With r²SCAN, we obtain for Ba7MgGa32O56 (C2) a magnetic moment per atom of 0.0 μ_B/atom. With r²SCAN, we obtain for AlCd2CuS3Se (Cm) a magnetic moment per atom of 0.0 μ_B/atom. Calculations on Ag8In8OTe15 (C2) with r²SCAN yield a magnetic moment per atom of 0.0 μ_B/atom. With r2SCAN+rVV10, we obtain for LiMg2GaS4 (I-42m) a magnetic moment per atom of 0.0 μ_B/atom. With r²SCAN, we obtain for PdTe4 (Pmna) a magnetic moment per atom of 0.0 μ_B/atom. With r²SCAN, we obtain for AlOSr3 (P4/mmm) a magnetic moment per atom of 0.0 μ_B/atom. Calculations on HfPd12Sn3 (P4/mmm) with r²SCAN yield a magnetic moment per atom of 0.0 μ_B/atom. Calculations on HgNTh (P4/nmm) with r²SCAN yield a magnetic moment per atom of 0.0 μ_B/atom.